Compound & Case & Method & Remark & Result \\
\hline
bare Si(100), with buckled dimers (p(2×2)) & etch step (*Si)2(*SiBr)SiBr → (*Si)2SiBr2 + *Si (Br moving from its neighbour; once the site has reacted with 1 Br2), 1.18 nm² cell & rev-vdW-DF2//r2SCAN+rVV10 & r2SCAN+rVV10 missed its lab check on barriers & E$_{a}$ 1.47 eV \\
4H-SiC(0001) with single-bilayer steps and hydrogen passivation everywhere but the reaction site & reaction Al(CH3)3(g) → Al(CH3)2* + CH3* (dissociative adsorption; Al(CH3)2 goes to the C atom and CH3 to the Si atom) at an atom of a step's edge and a top atom bonded to it (bare C and bare Si), 2.62 nm² surface cell & r2SCAN+rVV10 & this method missed its lab check on barriers; a lower path may exist; no saddle was found & activation energy relative to the initial point of the path 0.00 eV \\
Cl-terminated Si(001)-(2×1) with one subsurface Ge atom directly below the reaction site & reaction SiH4(g) + Cl* → H* + SiH3Cl(g) (exchange with a surface group; the two bonds swap partners) at a surface Si atom, 2.36 nm² surface cell & rev-vdW-DF2//r2SCAN+rVV10 & not checked against measurements & ΔE‡ (from the adsorbed state) 1.51 eV; TS energy vs. separated reactants 1.38 eV; reverse activation energy from the adsorbed products 1.26 eV \\
bare molybdenum(110) & reaction MoCl5 → MoCl4* + Cl* at a full inhibitor layer of acetone (bound by acetone → C3H5O* + ½ H2; 4.6 per nm²), 1.54 nm² supercell & rev-vdW-DF2//r2SCAN+rVV10 & not checked against measurements; from a constrained structure, not a true saddle; the adsorbed precursor is ionized, so this holds only at about one per cell; the inhibitors move aside, over an unknown barrier & barrier height measured from the adsorbed state 0.54 eV \\
OH-terminated amorphous HfO$_{2}$ (6.7 OH nm⁻²) & reaction CF3C2H4SH → C3H4F3S* + H* (by S-H scission), 1.19 nm² supercell & r2SCAN+rVV10 & this method missed its lab check on barriers; one patch of a glass that a learned potential made & barrier height measured from the adsorbed state 0.14 eV; apparent activation energy relative to the separated reactants -1.04 eV \\
amorphous SiO$_{2}$ (4.1 OH/nm²) & etch step (*O)2SiF(OH) + HF(g) + H2O(g) → (*O)2SiF2 + H2O(g) + H2O(g) (HF replacing OH, with H2O as the proton's relay), one Si at the site coordinated before the step to F at 1.59 Å and O at 1.59, 1.61 and 1.63 Å, 1.45 nm² simulation cell & RPBE//r2SCAN+rVV10 & r2SCAN+rVV10 missed its lab check on barriers; one patch of a glass that a learned potential made; one site of one small amorphous model; the products lie above the transition state; the reference surface relaxed to a lower form; the saddle covers only part of the step; the surface is metastable, as it has a lower form & barrier height measured from the adsorbed state 0.76 eV; E$_{TS}$ relative to the separated reactants 0.24 eV; overall barrier including desorption (largest rise from any state to a later one) 0.76 eV \\
bare tungsten(110) & reaction NMe3 → C3H8N* + H* (by C-H scission; NMe3 = trimethylamine), 1.13 nm² supercell & rev-vdW-DF2//r2SCAN+rVV10 & r2SCAN+rVV10 missed its lab check on barriers & barrier height measured from the adsorbed state 0.57 eV; apparent activation energy relative to the separated reactants -0.66 eV \\
(2×1)-reconstructed Ge(100) carrying one Cl on every dimer atom & etch step Cl2(g) → Cl (held as an anion, near the surface but with no covalent bond to it) + Cl (on the site's own Ge and its neighbour Ge), with the surface's Ge-Ge parted (the first reaction of Cl2 near the Ge-Ge back bond of (*Ge)2(*GeCl)GeCl), 1.28 nm² surface cell & r2SCAN+rVV10 & this method missed its lab check on barriers; another bond may react more easily; the saddle covers only part of the step & barrier height measured from the adsorbed state 0.41 eV; E$_{TS}$ relative to the separated reactants 0.22 eV; E$_{b}$,rev 0.42 eV; max_(i<j) (E$_{j}$ − E$_{i}$) along the reaction path 0.41 eV \\
pristine TiN(100) & reaction Hf(OiPr)4 → Hf(OiPr)3* + OiPr* (Hf(OiPr)4 = tetraisopropoxohafnium), 1.78 nm² supercell & optB88-vdW//r2SCAN+rVV10 & r2SCAN+rVV10 missed its lab check on barriers & barrier height measured from the adsorbed state 1.89 eV; apparent activation energy relative to the separated reactants -1.96 eV \\
fluorinated α-Al2O3(0001), with 15.3 F per nm² & ligand transfer F* + SiCl2(CH3)2 → Cl* + SiFCl(CH3)2, which hands Cl to a top Al atom (originally bonded to 3 O and 3 F), 1.37 nm² cell & ωB97M-V//r2SCAN+rVV10 & r2SCAN+rVV10 missed its lab check on barriers; a surface atom is also pulled from its site & barrier height measured from the adsorbed state 2.81 eV; E$_{TS}$ relative to the separated reactants 2.46 eV; reverse activation energy from the adsorbed products 1.11 eV \\
amorphous Si$_{3}$N$_{4}$ slab bearing 4.3 NH$_{2}$ and 4.3 NH per square nanometer of surface & etch step (*N)Si(OH)3 + H2O(g) → *NH + Si(OH)4(g) (H2O breaking the last Si-N back bond; once the site has reacted with 2 H2O), reaction site: Si, initial bonds to O: 1.62, 1.64 and 1.64 Å, to N: 1.75 Å, bond broken: 1.75 Å, cell area: 1.16 nm² & rev-vdW-DF2//r2SCAN+rVV10 & r2SCAN+rVV10 missed its lab check on barriers; its edge-sharing tetrahedra may be unusually reactive; one patch of a glass that a learned potential made; one site of one small amorphous model; the surface is metastable, as it has a lower form & barrier height ΔE‡ above the adsorbed pre-reaction complex 1.52 eV; E$_{TS}$ (relative to separated reactants) 1.06 eV; reverse activation energy relative to the adsorbed products 2.10 eV \\
OH-terminated amorphous Ta$_{2}$O$_{5}$ (4.7 OH nm⁻²) & reaction Ru(tmm)(CO)3 → Ru(tmm)(CO)2* + CO (Ru(tmm)(CO)3 = tricarbonyl(trimethylenemethane)ruthenium), 1.27 nm² supercell & r2SCAN+rVV10 & this method missed its lab check on barriers; one patch of a glass that a learned potential made; the slab has a lower form & barrier height measured from the adsorbed state 1.65 eV; apparent activation energy relative to the separated reactants 0.69 eV \\